Calculated properties

HSE gives substitutional rhodium on the indium site in bixbyite In2O3 in Ia-3 (charge +2, spin 1, on the In site with 6 O at a mean 2.18 Å, about Ci symmetry, nucleus: In with 6 O at 2.10 to 2.39 Å, 3.37 Å from the atom with the most spin, mean of 2 alike) (remark: the isotropic part lacks core polarization) an isotropic part of the ¹¹⁵In hyperfine interaction of -3.67 MHz and an anisotropic ¹¹⁵In hyperfine interaction constant b (A∥ = a + 2b) of 3.22 MHz.